PBEsol run on RaAs2O6 [P-31m] finished: heat of formation = -1.8 eV per atom
PET-OMat-S (machine-learned potential) run on Ba2Zn4Al2SiGe [Amm2] finished: heat of formation = -0.3 eV per atom